compound, space group, system, theory, result
Sr4Cd3Si5, P-6m2, -, r²SCAN, "resistivity at 300 K of a square wire 8 nm wide in r2SCAN, with any correction for spin-orbit coupling 53.5 μΩ cm; Drude lifetime of the electrons at 300 K in r2SCAN, with any correction for spin-orbit coupling 7.5 fs; phonon-limited resistivity at 77 K by Ziman's formula in r2SCAN, with any correction for spin-orbit coupling 9.55 μΩ cm; plasma energy in r2SCAN, with any correction for spin-orbit coupling 3.58 eV; rise of the phonon-limited resistivity with temperature at 300 K 0.352 % per K; ratio of the highest to the lowest resistivity by direction in r2SCAN, with any correction for spin-orbit coupling 926.74"
Sc4AsS4, I4/m, -, r²SCAN, "resistivity at 300 K of a square wire 8 nm wide in r2SCAN, with any correction for spin-orbit coupling 57.9 μΩ cm; Drude lifetime of the electrons at 300 K in r2SCAN, with any correction for spin-orbit coupling 15.6 fs; phonon-limited resistivity at 77 K by Ziman's formula in r2SCAN, with any correction for spin-orbit coupling 3.61 μΩ cm; plasma energy in r2SCAN 2.92 eV; rise of the phonon-limited resistivity with temperature at 300 K in r2SCAN, with any correction for spin-orbit coupling 0.394 % per K; ratio of the highest to the lowest resistivity by direction in r2SCAN, with any correction for spin-orbit coupling 1.13"
Sc3Mg2Tc, Cmmm, -, r²SCAN, "resistivity at 300 K of a square wire 8 nm wide in r2SCAN, with any correction for spin-orbit coupling 58.3 μΩ cm; Drude lifetime of the electrons at 300 K in r2SCAN, with any correction for spin-orbit coupling 13.7 fs; phonon-limited resistivity at 77 K by Ziman's formula in r2SCAN, with any correction for spin-orbit coupling 6.82 μΩ cm; plasma energy in r2SCAN, with any correction for spin-orbit coupling 2.74 eV; rise of the phonon-limited resistivity with temperature at 300 K in r2SCAN, with any correction for spin-orbit coupling 0.369 % per K; ratio of the highest to the lowest resistivity by direction in r2SCAN, with any correction for spin-orbit coupling 1.34"
B2 ScZn, Pm-3m, -, r²SCAN, "resistivity at 300 K of a square wire 8 nm wide in r2SCAN, with any correction for spin-orbit coupling 30.8 μΩ cm; Drude lifetime of the electrons at 300 K in r2SCAN, with any correction for spin-orbit coupling 10.6 fs; phonon-limited resistivity at 77 K by Ziman's formula in r2SCAN, with any correction for spin-orbit coupling 3.23 μΩ cm; plasma energy in r2SCAN 4.75 eV; rise of the phonon-limited resistivity with temperature at 300 K in r2SCAN, with any correction for spin-orbit coupling 0.364 % per K; ratio of the highest to the lowest resistivity by direction in r2SCAN, with any correction for spin-orbit coupling 1.00"
Er2Mg2Rh, I4/mmm, -, r²SCAN, "resistivity at 300 K of a square wire 8 nm wide in r2SCAN, with any correction for spin-orbit coupling 22.0 μΩ cm; Drude lifetime of the electrons at 300 K in r2SCAN, with any correction for spin-orbit coupling 13.0 fs; phonon-limited resistivity at 77 K by Ziman's formula 3.19 μΩ cm; plasma energy in r2SCAN, with any correction for spin-orbit coupling 4.74 eV; rise of the phonon-limited resistivity with temperature at 300 K in r2SCAN, with any correction for spin-orbit coupling 0.351 % per K; ratio of the highest to the lowest resistivity by direction in r2SCAN, with any correction for spin-orbit coupling 1.55"
ZrCuCd2, I4/mmm, -, r²SCAN, "resistivity at 300 K of a square wire 8 nm wide in r2SCAN, with any correction for spin-orbit coupling 42.2 μΩ cm; Drude lifetime of the electrons at 300 K in r2SCAN, with any correction for spin-orbit coupling 12.8 fs; phonon-limited resistivity at 77 K by Ziman's formula in r2SCAN, with any correction for spin-orbit coupling 4.53 μΩ cm; plasma energy in r2SCAN, with any correction for spin-orbit coupling 4.01 eV; rise of the phonon-limited resistivity with temperature at 300 K 0.350 % per K; ratio of the highest to the lowest resistivity by direction in r2SCAN, with any correction for spin-orbit coupling 1.08"
Y3ZrN4, Cmmm, -, r²SCAN, "resistivity at 300 K of a square wire 8 nm wide in r2SCAN, with any correction for spin-orbit coupling 34.1 μΩ cm; Drude lifetime of the electrons at 300 K 12.9 fs; phonon-limited resistivity at 77 K by Ziman's formula in r2SCAN, with any correction for spin-orbit coupling 0.97 μΩ cm; plasma energy in r2SCAN 4.80 eV; rise of the phonon-limited resistivity with temperature at 300 K in r2SCAN, with any correction for spin-orbit coupling 0.468 % per K; ratio of the highest to the lowest resistivity by direction in r2SCAN, with any correction for spin-orbit coupling 1.03"
Sc5AsS4, Immm, -, r²SCAN, "resistivity at 300 K of a square wire 8 nm wide in r2SCAN, with any correction for spin-orbit coupling 42.0 μΩ cm; Drude lifetime of the electrons at 300 K in r2SCAN, with any correction for spin-orbit coupling 5.0 fs; phonon-limited resistivity at 77 K by Ziman's formula in r2SCAN, with any correction for spin-orbit coupling 5.09 μΩ cm; plasma energy in r2SCAN, with any correction for spin-orbit coupling 5.43 eV; rise of the phonon-limited resistivity with temperature at 300 K 0.364 % per K; ratio of the highest to the lowest resistivity by direction in r2SCAN, with any correction for spin-orbit coupling 1.08"
Pd5Ga3, Pbam, -, r²SCAN, "resistivity at 300 K of a square wire 8 nm wide in r2SCAN, with any correction for spin-orbit coupling 46.1 μΩ cm; Drude lifetime of the electrons at 300 K in r2SCAN, with any correction for spin-orbit coupling 10.3 fs; phonon-limited resistivity at 77 K by Ziman's formula in r2SCAN, with any correction for spin-orbit coupling 6.75 μΩ cm; plasma energy in r2SCAN, with any correction for spin-orbit coupling 3.72 eV; rise of the phonon-limited resistivity with temperature at 300 K in r2SCAN, with any correction for spin-orbit coupling 0.348 % per K; ratio of the highest to the lowest resistivity by direction in r2SCAN, with any correction for spin-orbit coupling 1.29"
Ca2ZnSi, Amm2, spin-orbit: if heavy, r²SCAN, "resistivity at 300 K of a square wire 8 nm wide in r2SCAN, with any correction for spin-orbit coupling 45.3 μΩ cm; product of density and phonon-limited resistivity at 300 K 99.1 μΩ cm g/cm³"
Sc4Rh7As6, Im-3m, -, r²SCAN, "resistivity at 300 K of a square wire 8 nm wide in r2SCAN, with any correction for spin-orbit coupling 84.7 μΩ cm; Drude lifetime of the electrons at 300 K in r2SCAN, with any correction for spin-orbit coupling 9.3 fs; phonon-limited resistivity at 77 K by Ziman's formula in r2SCAN, with any correction for spin-orbit coupling 10.05 μΩ cm; plasma energy in r2SCAN, with any correction for spin-orbit coupling 2.90 eV; rise of the phonon-limited resistivity with temperature at 300 K 0.360 % per K; ratio of the highest to the lowest resistivity by direction in r2SCAN, with any correction for spin-orbit coupling 1.00"
B2 ZrRu, Pm-3m, spin-orbit: if heavy, r²SCAN, "resistivity at 300 K of a square wire 8 nm wide in r2SCAN, with any correction for spin-orbit coupling 30.5 μΩ cm"